First-principles data

Crystal; Space group; System; Theory; Result; observed
Ba2Ca(O2)3; C2/c; (100) surface; r2SCAN; surface energy 0.29 J/m2; -
CaSi4O9; P21; -; derived from a search for surface states (r2SCAN); share of the crystal's semilocal gap that the face keeps 97 %; -
triclinic Ca₂SnGe₃O₉; P1̄; -; r2SCAN; volume 14.3 Å³/atom; -
stannite Cu₂ZnSnSe₄; -; -; HSE06; energy of formation -0.53 eV/atom; Cu2ZnSnSe4 (I-4): formation enthalpy -391.91 kJ/mol (298 K, calorimetry from elements)